BaO4I2 in Ccce; GGA-PBEsol; formation energy: -1.11 eV/atom
Rh5Zn in P4/mmm; DFT-LDA; formation energy: -0.10 eV/atom
CoCuAg8 in Cmmm; r²SCAN+rVV10 (remark: not the ground state); formation energy: 0.12 eV/atom
ScPd2In2 in P-3m1; GGA-PBEsol; formation energy: -0.69 eV/atom
Cd3Zn2Se2Te3 in Imm2; PET-OMat-S (machine-learned potential); formation energy: -0.52 eV/atom
BaNiZnCl6 in P312; GGA-PBEsol; formation energy: -1.44 eV/atom
BaLuPd2P2 in P-3m1; HSE06 hybrid DFT; formation energy: -1.27 eV/atom
Sr2BaBN3 in P4/mmm; GGA-PBEsol; formation energy: -0.92 eV/atom
Zr2CuAs4 in P-4m2; OFR2 (remark: doubtful: it includes the strain energy of another functional's geometry); formation energy: -0.77 eV/atom
KPbSb in P4/nmm; PET-OMAD-S (machine-learned potential); formation energy: -0.27 eV/atom
Ba3S2Se in P-3m1; revTPSS; formation energy: -2.21 eV/atom
Ag3Al5 in Fmm2; HSE06 hybrid DFT (remark: doubtful: it includes the strain energy of another functional's geometry); formation energy: 0.00 eV/atom
Cd3Be3Se4Te2 in P3m1; TM; formation energy: -0.41 eV/atom
Cs3LaLu2S6 in Cm; PET-OMat-S (machine-learned potential); formation energy: -1.82 eV/atom
BaO2 in Fm-3m; MACE-MPA-0 (machine-learned potential); formation energy: -1.40 eV/atom; vs expt.: BaO2 (I4/mmm): formation enthalpy = -634.3 kJ/mol (single crystal, 298 K)
Mg2LaS3 in P-3m1; GGA-PBEsol; formation energy: -1.65 eV/atom